Simulation summary

Within DFT (PBEsol), KRb2At3 (space group P-3m1) is found to have a formation energy of -1.44 eV/atom. Within SevenNet-0 (machine-learned potential), Ga3RuSc3Ge2 (space group P-62m) is found to have a bulk modulus of 98 GPa. Au2InScSe3S (space group P1) was studied in r2SCAN+SOC (remark: doubtful: it includes the strain energy of another functional's geometry), where its formation energy equals -0.75 eV/atom. Within SevenNet-l3i5 (machine-learned potential), SnGeP2 (space group I-42d) (remark: doubtful: it relaxed to a cell whose proportions differ from the given one's by over 8%) is found to have a lowest optical phonon at the zone centre (negative if imaginary) of -28.73 cm⁻¹. Nb3V (space group Cmcm) was studied in DFT (PBEsol) (remark: without LO-TO splitting), where its highest zone-center phonon frequency equals 243 cm-1. In3Co3Ir3Hf2Lu (space group Imm2) was studied in PET-OMat-S (machine-learned potential) (remark: not the ground state), where its shear modulus (Hill average) equals 58.21 GPa, its Young's modulus (Hill average) equals 155.3 GPa, its highest zone-centre vibration of the computed cell equals 196.5 cm⁻¹, its energy of mixing from LuIrCoIn and HfIrCoIn in the F-43m structure equals -11.26 meV/atom, its Poisson's ratio (Hill average) equals 0.334 and its longitudinal speed of sound in a polycrystal equals 4.151 km/s. Within rigid-ion Morse (force field), ZnMg3Si2O8 (space group Cm) is found to have a volume of 9.1 Å³/atom. Zn3Be3SeTe5 (space group P3m1) was studied in PET-MAD-S 1.6 (machine-learned potential), where its bulk modulus equals 52 GPa. Within DFT (PBEsol), InRbO2 (space group R-3m) (in the unit cell of KInO2) is found to have a lowest optical phonon at the zone centre (negative if imaginary) of 97.03 cm⁻¹, a mean electronic relative permittivity of 4.149, a long-wavelength refractive index (mean over directions) of 2.037 and a birefringence (extraordinary less ordinary index) of -0.140. GaInTe5 (space group Cmc21) was studied in rVV10, where its formation energy equals -0.19 eV/atom. Within DFT-LDA, Hf2B3C (space group Imm2) is found to have a calculated band gap of 0.00 eV. Zn3CaO4 (space group P-4m2) was studied in HSE06 hybrid DFT, where its calculated band gap equals 2.71 eV.